First-principles data

[MACE-MPA-0 (machine-learned potential)] Co4PtAl5 (P4/mmm), neutral Co vacancy (site 2 of 2), 40-atom cell, from the pure elements: E_f = 1.3 eV
[TM] La3ZnO (Imma), neutral La vacancy (13-fold site), 30-atom cell, from the pure elements (remark: doubtful: it includes the strain energy of another functional's geometry): E_f = 1.7 eV
[MS-B86bl] PdNi2Se2 (#12), neutral V_Pd defect (site 1 of 3), 40-atom cell, from the pure elements (remark: doubtful: it includes the strain energy of another functional's geometry): E_f = 0.4 eV
[DFT-PBEsol] LaPdNi4 (#65), neutral V_Ni defect (8-fold site), 36-atom cell, from the pure elements (remark: doubtful: a label or description may not fit the structure that was computed): E_f = 1.7 eV
[DFT-PBEsol] Ti2VMo5 (#139), neutral Vac_V defect, 32-atom cell, from the pure elements: E_f = 3.7 eV
[r2SCAN+D3(BJ)] Ca2GeS4 (#4), neutral V_S defect (site 1 of 4), 28-atom cell, from the pure elements: E_f = 2.3 eV
[vdW-DF-C09] Ba3Ti2MnO9 (#164), neutral Ti_Ba defect (site 1 of 2), 45-atom cell, from the pure elements (remark: doubtful: it includes the strain energy of another functional's geometry): E_f = 5.0 eV
[PET-OMat-S (machine-learned potential)] YbNi2 (#227), neutral Ni_Yb defect, 24-atom cell, Yb-rich: E_f = 1.8 eV
[DFT-PBEsol] RuCu4Al5 (#8), neutral V_Al defect (next to 5 Al, 4 Cu and 2 Ru), 30-atom cell, from the pure elements: E_f = 2.4 eV
[r2SCAN+D3(BJ)] Ti2MoCu (#225), neutral Mo_Ti defect, 32-atom cell, from the pure elements: E_f = 0.8 eV
[DFT-r2SCAN] Ta3Nb2TiC6 (#1), neutral V_Nb defect (site 1 of 2), 24-atom cell, from the pure elements: E_f = 4.9 eV
[r2SCAN+rVV10] Ba2TaS2Se2 (#139), neutral S_Se defect, 35-atom cell, from the pure elements: E_f = -0.3 eV
[DFT-r2SCAN] YMnGe (#62), neutral V_Mn defect, 24-atom cell, from the pure elements: E_f = 0.9 eV
[r2SCAN+rVV10] spinel CuCo2O4, neutral V_Co defect, 28-atom cell, from the pure elements (remark: doubtful: it includes the strain energy of another functional's geometry): E_f = 4.0 eV
[DFT-PBEsol] Ti4TaAl5 (P2/m), neutral Ti-on-Al antisite (site 1 of 3), 30-atom cell, from the pure elements: E_f = 0.8 eV
[rMS-RPBEl] Ca2Zn2SiGe (#187), neutral V_Zn defect (next to 3 Si), 24-atom cell, from the pure elements (remark: doubtful: it includes the strain energy of another functional's geometry): E_f = 1.4 eV
[rev-vdW-DF2] MoSSe (Pmma), neutral S-on-Se antisite, 24-atom cell, from the pure elements: E_f = -0.5 eV
[DFT-r2SCAN] W2Ir9Ni (#123), neutral V_W defect, 48-atom cell, from the pure elements: E_f = 3.2 eV
[DFT-HSE06] ScTi2Al4 (#139), neutral Sc_i defect, 28-atom cell, from the pure elements (remark: doubtful: it includes the strain energy of another functional's geometry): E_f = 2.4 eV
[rVV10] TaSn2Pt2Se10 (P-3m1), neutral Ta-on-Pt antisite, 45-atom cell, from the pure elements: E_f = -0.2 eV
[vdW-DF2] Hf6ZrC3N4 (C2/m), neutral Hf vacancy (next to 6 C), 42-atom cell, from the pure elements (remark: doubtful: it includes the strain energy of another functional's geometry): E_f = 6.6 eV
[MACE-MPA-0 (machine-learned potential)] Y2Ir3Zn (#166), neutral Ir_Y defect, 24-atom cell, from the pure elements: E_f = 2.5 eV
[r2SCAN+SOC] SrPdSb (I41md), neutral Sr vacancy, 30-atom cell, from the pure elements (remark: doubtful: it includes the strain energy of another functional's geometry): E_f = 4.1 eV
[DFT-PBEsol] Ca3Pt6PdB2 (#12), neutral V_B defect, 36-atom cell, from the pure elements: E_f = 1.3 eV